CaAgGe2 in P21/m, (010) surface plane, 8.5-Å-thick slab by GGA-PBEsol => DOS near EF (about ±0.2 eV) 0.453 states/eV per atom
MgZn3SSe3 in Cm by r²SCAN => lattice parameter a 14.79 Å, unit-cell edge length b 4.011 Å, lattice parameter c 6.943 Å
MgSc2Hf in P4/mmm, (110) surface plane, 9.0-Å-thick slab by WC (remark: doubtful: it includes the strain energy of another functional's geometry) => surface energy per unit area 1.40 J/m^2
Ti2GaC MAX phase in P63/mmc, point defect Sn_Ga, 1 out of 8 by r2SCAN+D3(BJ) => substitution energy -0.20 eV
Ca6ZnAl in I4/mmm by r2SCAN+rVV10 => DOS near EF (about ±0.2 eV) 0.741 states/eV per atom
Sn2S3Te in P1, point defect V_Te× (site 2 of 2), 24-atom cell, μi = μi(pure element) by r2SCAN+D3(BJ) => formation energy 0.70 eV
CuC2N3 in Cmcm by LDA+U => ε∞ (isotropic average) 4.044, directionally averaged long-wavelength refractive index 2.011
InAl5P6 in C222, Si substituting for P (next to 3 Al and 1 In), 1 in 12 by LAK => calculated max. energy gap near EF 1.632 eV, calculated E_LUMO − E_HOMO 0.000 eV
Hf4AgPd3Cu4 in I4mm by MACE-MPA-0 (machine-learned potential) => G_Hill 55.00 GPa, isotropic Young's modulus in the Voigt–Reuss–Hill (VRH) scheme 145.6 GPa, maximum phonon frequency at Γ (simulation cell) 161.9 cm⁻¹, excess enthalpy over a mechanical mixture of P4/mmm HfPdCu and P4/mmm HfAgCu -6.320 meV per atom, isotropic Poisson ratio (VRH) 0.324, longitudinal sound velocity vl (polycrystalline) 4.248 km/s
KTaO3 in Pm-3m by GGA-PBEsol => onset energy of strong light absorption (abs. coeff. 10/μm) 2.926 eV, n(589 nm) 2.580, extinction coefficient k at 589 nm 0.000, n(193 nm) 0.806 [observed: refractive index 2.24 (cubic perovskite, single crystal, paraelectric phase)]
BiSO in I4/mmm, neutral Bi vacancy, 30-atom cell by r²SCAN (remark: doubtful) => net spin magnetisation per cell 2.981 μ_B, max. atomic spin moment ms 0.212 μ_B
ZnCd5Se3Te2S in Pm by GGA-PBEsol => mean nearest-neighbour (NN) distance of tellurium for a coordination number of 4 2.748 Å, mean nearest-neighbour (NN) distance of sulfur for a coordination number of 4 2.548 Å
Mo2S2SeTe in Pm, two-dimensional structure, layer count 1 by MACE-MPA-0+D3(BJ) (machine-learned potential) => formation energy per atom -0.60 eV per atom
Hf4ZrC4N in R3m, Ti substituting for Zr, 1 in 4 by PET-MAD-S 1.6 (machine-learned potential) => substitution energy 0.34 eV
PdAu3 in Pmm2, neutral O interstitial, 32-atom cell, Au-rich by MACE-MPA-0 (machine-learned potential) => formation energy 1.29 eV
AlBiS2 in R-3m, (11-20) surface, 10.5 Å film by GGA-PBEsol => valence band maximum below the vacuum level 4.90 eV
ZrTiCu in P4/nmm, (100) surface, 7.6 Å film by GGA-PBEsol => E_vac − EF 3.65 eV
Ti2PdNiSi4 in Pm, Zr substituting for Ti (7-fold site), 1 in 8 by GGA-PBEsol => DOS near EF (about ±0.4 eV) 0.422 states/eV per atom
NaCl-type InAs, point defect Se_As, 1 out of 16 by HSE => substitution energy -1.27 eV
Mg12Zn2InGa3 in P-6 by MS2 (remark: doubtful: it includes the strain energy of another functional's geometry) => formation energy per atom -0.10 eV per atom
Rb2Ti6O13 in C2/m, point defect V_Ti× (site 2 of 3), 42-site supercell by HSE => calculated E_LUMO − E_HOMO 1.572 eV, net spin magnetisation per cell 4 μ_B, max. atomic spin moment ms 1.411 μ_B
Sc2Pd8Zn2InGa3 in Immm by r²SCAN => cell volume per atom 15.5 A^3/atom
NbNiAl2 in P4/mmm by r²SCAN => lattice parameter a 2.860 Å, lattice parameter c 6.918 Å, ρ_calc 6.031 g/cm3, average nearest-neighbor distance 2.568 Å, minimum interatomic distance 2.471 Å
Sb8Te3 in C2/m, point defect I_Te (6-fold site), 1 out of 9 by r2SCAN+D3(BJ) => lattice parameter a 7.523 Å, unit-cell edge length b 4.338 Å, lattice parameter c 21.49 Å, average distance from the impurity site to the 6 nearest atoms 3.314 Å, change in cell volume per atom 0.773 %
HfNbNiGe2 in C2/m, point defect W_Hf, 1 out of 6 by HSE => substitution energy 2.60 eV
ZrIrGa5 in P4/mmm, point defect Ir_Ga× (12-fold site), 28-atom cell, μi = μi(pure element) by r²SCAN => formation energy -2.03 eV
In3Ga2As4Sb in Cm, (010) surface plane, 8.5-Å-thick slab by r²SCAN => valence band maximum below the vacuum level 5.11 eV
H2P2ZrO6, two-dimensional structure by DFT-LDA => conduction band minimum below the vacuum level 2.67 eV
BaSe2S in P-421m, (100) surface plane, 10.6-Å-thick slab by r²SCAN => valence band maximum below the vacuum level 5.16 eV
Pd2AuCu3 in P4/mmm, (110) surface plane, 6.4-Å-thick slab by HSE12s => calculated energy band gap 0.00 eV
SrCa2Cu9 in C2/m, (100) surface plane, 4.2-Å-thick slab by HSE (remark: doubtful: it includes the strain energy of another functional's geometry) => surface energy per unit area 0.84 J/m^2
RbMgCl3 in Pm-3m, Sb substituting for Mg, 1 in 7 by HSE => net spin magnetisation per cell 1 μ_B